DFT results

Task: estimate the GGA-PBEsol result for CuInO2 (P3m1, trigonal).
Answer: average DOS within approximately ±0.2 eV of the Fermi level 0.428 states/eV per atom and average Fermi velocity 1.964 10⁵ m/s

Q: What does LDA give for TiTaAl6 (P4/mmm)?
A: The average DOS within approximately ±0.2 eV of the Fermi level is 0.280 states/eV per atom.

Task: estimate the r²SCAN result for Heusler MoCo2Si (Fm-3m).
Answer: average DOS within approximately ±0.2 eV of the Fermi level 0.292 states/eV per atom, average Fermi velocity 3.311 10⁵ m/s, spin polarization near the Fermi level 83.00 % and largest atomic spin magnetic moment 1.460 μ_B

Task: estimate the GFN1-xTB (tight binding) result for ordered Ge0.25Si0.75C (R3m, rhombohedral) (at 10 GPa).
Answer: average DOS within approximately ±0.2 eV of the Fermi level 0.110 states/eV per atom

Task: estimate the r²SCAN result for Cd2Na (P63/mmc) (at 6 GPa).
Answer: average DOS within approximately ±0.2 eV of the Fermi level 0.281 states/eV per atom

Q: What does GGA-PBE give for PdFe (C2/m, monoclinic)?
A: The average DOS within approximately ±0.2 eV of the Fermi level is 0.657 states/eV per atom, the average Fermi velocity is 3.828 10⁵ m/s, the spin polarization near the Fermi level is -59.70 % and the largest atomic spin magnetic moment is 2.898 μ_B.
In the lab, PdFe (P4/mmm) shows an ordered moment of 2.9 μB (for Fe, neutron diffraction).

Task: estimate the LDA result for RuCrCN (P6_3mc, hexagonal) (at 7.5 GPa).
Answer: average DOS within approximately ±0.2 eV of the Fermi level 0.680 states/eV per atom

Q: What does GGA-PBE give for PdPt2Ni (Pmmm, orthorhombic) (-3.6% uniaxial strain along [010], other dimensions held)?
A: The average DOS within approximately ±0.2 eV of the Fermi level is 1.549 states/eV per atom, the average Fermi velocity is 2.752 10⁵ m/s, the spin polarization near the Fermi level is -27.92 %, the largest atomic spin magnetic moment is 0.772 μ_B, the strain energy is 18.01 meV atom⁻¹ and the uniaxial tensile stress (negative in compression) is -10.22 GPa.

Task: estimate the GGA-PBEsol result for B1 SiC.
Answer: average DOS within approximately ±0.2 eV of the Fermi level 0.140 states/eV per atom and relative energy vs. the Cm polymorph -193.9 meV atom⁻¹

Task: estimate the PBEsol+D3(BJ)-ATM result for Ti2CO2 (I4/mmm) (at 6 GPa) (remark: doubtful).
Answer: average DOS within approximately ±0.2 eV of the Fermi level 0.113 states/eV per atom

Q: What does GFN1-xTB (tight binding) give for WS2 (P-3m1, trigonal) (at 3 GPa)?
A: The average DOS within approximately ±0.2 eV of the Fermi level is 0.358 states/eV per atom, the average Fermi velocity is 4.584 10⁵ m/s and the enthalpy difference with respect to the R3m structure is 251.1 meV atom⁻¹.

Q: What does GGA-PBEsol give for IrNiSi2 (Pmn2_1, orthorhombic) (-3% biaxial strain in the (001) plane)?
A: The average DOS within approximately ±0.2 eV of the Fermi level is 0.173 states/eV per atom, the strain energy is 28.59 meV atom⁻¹ and the avg. in-plane stress (+ = tension) is -11.92 GPa.

Q: What does r²SCAN give for TaWMo2P4 (Pmm2, orthorhombic)?
A: The average DOS within approximately ±0.2 eV of the Fermi level is 0.414 states/eV per atom.

Q: What does PBE+D3 give for SnGe2 (C2/m, monoclinic) (+1% biaxial strain in the (001) plane)?
A: The average DOS within approximately ±0.2 eV of the Fermi level is 0.065 states/eV per atom, the strain energy is 1.680 meV atom⁻¹ and the avg. in-plane stress (+ = tension) is 0.925 GPa.

Task: estimate the GGA-PBE result for ordered Hf0.2Zr0.6Ti0.2N (Cm, monoclinic) (+2.4% uniaxial strain along [001]).
Answer: average DOS within approximately ±0.2 eV of the Fermi level 0.362 states/eV per atom

Task: estimate the r²SCAN result for SnSb2Se2Te2 (R-3m, rhombohedral) (+0.8% biaxial strain in the (0001) plane).
Answer: average DOS within approximately ±0.2 eV of the Fermi level 0.329 states/eV per atom, strain energy 0.774 meV atom⁻¹ and avg. in-plane stress (+ = tension) 0.544 GPa

Task: estimate the GGA-PBE result for VNbTi2Si4 (Pmmm, orthorhombic) (at 2.5 GPa).
Answer: average DOS within approximately ±0.2 eV of the Fermi level 0.621 states/eV per atom

Task: estimate the GGA-PBE result for Ti2NbRu4Al (R-3m, rhombohedral) (+0.8% biaxial strain in the (11-20) plane).
Answer: average DOS within approximately ±0.2 eV of the Fermi level 0.177 states/eV per atom, strain energy 1.841 meV atom⁻¹ and avg. in-plane stress (+ = tension) 2.944 GPa

Task: estimate the LDA result for EuCuP (P6_3/mmc, hexagonal) (remark: doubtful).
Answer: average DOS within approximately ±0.2 eV of the Fermi level 1.022 states/eV per atom and spin polarization near the Fermi level 84.71 %

Q: What does GGA-PBEsol give for Ni2GaBi (Pmn2_1, orthorhombic)?
A: The average DOS within approximately ±0.2 eV of the Fermi level is 0.614 states/eV per atom.

Q: What does GGA-PBE give for Ru3Ge (Pm-3m, cubic)?
A: The average DOS within approximately ±0.2 eV of the Fermi level is 1.754 states/eV per atom and the average Fermi velocity is 2.510 10⁵ m/s.

Task: estimate the GGA-PBEsol result for PbGe3 (P3m1, trigonal) (on the lattice of SnGe3).
Answer: average DOS within approximately ±0.2 eV of the Fermi level 0.145 states/eV per atom

Task: estimate the GGA-PBE result for Na4CuTl3 (P-4m2).
Answer: average DOS within approximately ±0.2 eV of the Fermi level 0.393 states/eV per atom

Q: What does WC give for SrGa2 (P6/mmm, hexagonal)?
A: The average DOS within approximately ±0.2 eV of the Fermi level is 0.453 states/eV per atom and the average Fermi velocity is 5.242 10⁵ m/s.

Q: What does GGA-PBE give for AuSn8Sb (C222, orthorhombic) (-1.6% biaxial strain in the (001) plane) (remark: doubtful: the k-mesh, or the interpolation on it, may be too coarse)?
A: The average DOS within approximately ±0.2 eV of the Fermi level is 0.533 states/eV per atom.

Q: What does GGA-PBE give for Ag3In3Sb2 (Pmm2, orthorhombic) (at 4 GPa)?
A: The average DOS within approximately ±0.2 eV of the Fermi level is 0.413 states/eV per atom.

Q: What does GGA-PBE give for AuSbTe2 (R3m, rhombohedral) (-0.5% biaxial strain in the (0001) plane)?
A: The average DOS within approximately ±0.2 eV of the Fermi level is 0.601 states/eV per atom, the average Fermi velocity is 8.005 10⁵ m/s and the avg. in-plane stress (+ = tension) is -0.174 GPa.

Q: What does GGA-PBE give for ZrBrCl (P4/nmm, tetragonal)?
A: The average DOS within approximately ±0.2 eV of the Fermi level is 1.557 states/eV per atom.

Task: estimate the GGA-PBEsol result for PtPdSi2 (Pmn2_1, orthorhombic).
Answer: average DOS within approximately ±0.2 eV of the Fermi level 0.228 states/eV per atom

Task: estimate the BLYP result for In4N2PSb (Cm, monoclinic) (+2% biaxial strain in the (001) plane).
Answer: average DOS within approximately ±0.2 eV of the Fermi level 0.234 states/eV per atom

Task: estimate the GGA-PBE result for TiRu3Al6 (Amm2, orthorhombic) (at 20 GPa).
Answer: average DOS within approximately ±0.2 eV of the Fermi level 0.377 states/eV per atom

Task: estimate the GGA-PBEsol result for Pt3Cd3ZnSn (Pmm2, orthorhombic).
Answer: average DOS within approximately ±0.2 eV of the Fermi level 0.348 states/eV per atom